Pd2Pt2Sr2P3(100) slab (I-4m2, tetragonal), 6.3 Å thick layer by DFT-HSE06 -> electronic density of states near the Fermi level (within about 0.2 eV) 0.398 states/eV per atom
SiGe3S8 (I-42m) by HSE06+D3(BJ) -> electron effective mass m* 0.33 mₑ
hexagonal Mn3Ge (P63/mmc), Co substituting for Ge, 1 in 6 by PBEsol+DMFT -> largest long-lived d-shell local moment in the paramagnetic state 2.547 μ_B, max. d-shell μ_inst 3.023 μ_B
TaHfSSe3 (P3m1, trigonal), F(S) center, 1/4 substitution by PET-MAD-S 1.6 (machine-learned potential) (remark: doubtful: it includes the strain energy of another functional's geometry) -> energy of substitution -1.74 eV